First-principles data

Compound & Symmetry & Case & Method & Near-Fermi-level density of states (DOS, window half-width ≈ 0.4 eV) [states/eV per atom] & Spin polarisation of the electronic states near the Fermi level [%] & Largest on-site spin moment [μB] \\
\hline
tetragonal FeWNb14 & P4/mmm & neutral vacant niobium site (VNb) (site 4 of 5), 32 atoms/cell & r2SCAN & 1.050 & -5.72 & 2.494 \\
full-Heusler GaCo2Fe & - & - & LDA & 0.723 & -36.28 & 2.644 \\